DFT results

Q: What does r2SCAN on r2SCAN+rVV10 geometries give for the adsorbed product of the step O-H* + ZnEt2 → O-ZnEt* + C2H6 on hydroxylated m-HfO2(001) at a bridging OH coverage of 7.6 nm⁻² (surface coverage 0.95 nm⁻²) (remark: the product may have lower forms)?
A: The vacuum level (VL) shift due to the adsorbate, referenced to the adsorbate-free surface is 0.05 eV.

Task: estimate the r2SCAN on r2SCAN+rVV10 geometries result for the adsorbed product of the step O-AlMe2* + N2O → O-AlMe(OMe)* + N2 (earlier: AlMe3 monomer binds at O-H and loses Me as CH4) on α-cristobalite SiO2 (101) with silanol number α_OH = 4.9 nm⁻² (single silanols) (surface coverage 0.61 nm⁻²) (remark: the product may have lower forms).
Answer: vacuum level (VL) shift due to the adsorbate, referenced to the adsorbate-free surface -0.09 eV